DFT results

RPBE run on Si substituting for Cu at the Σ5 (310)[001] symmetric tilt grain boundary in fcc Cu, one Si atom per 0.20 nm² of boundary, pulled along its normal at 0 K with the lateral lattice held, 40-site bicrystal 3.6 Å across at its narrowest with boundaries 12 Å apart (remark: not checked against measurements; usually a few % past an instability) finished: maximum normal stress in a first-principles tensile test = 13.1 GPa